Computed values

r2SCAN+rVV10 gives CoHMnO4 in P21, #4 a crystallographic density Dx of 5.48 g/cm^3, a formation energy ΔEcp relative to the most competing phases of 25 meV per atom and an energy of cohesion of 4.77 eV/atom.
r2SCAN gives Y3TiBi5 in P63/mcm an atomic volume of 27 Å3/atom.